compound, symmetry, system, method, theoretical smallest direct gap [eV]
C2HgN2Te2, "P2_1/c, #14", -, MN12-SX, 2.587
orthorhombic perovskite ZrSrO3, "Pnma, #62", "(001) plane strained biaxially by +2%, remaining dimensions unchanged", evGW0@r²SCAN, 5.508